DFT results

crystal; symmetry; functional; remark; highest optical phonon frequency at Γ [1/cm]
Mn-Cr compound Mn8Cr; I4/mmm; DFT (PBEsol); without LO-TO splitting; 296